Calculations on Ag3ScIn2Se6 [C2/m, #12] with rVV10 (remark: doubtful: it includes the strain energy of another functional's geometry) yield a ΔH_mix relative to AgScSe2 (R-3m) and AgInSe2 (R-3m) of 16.73 meV per atom.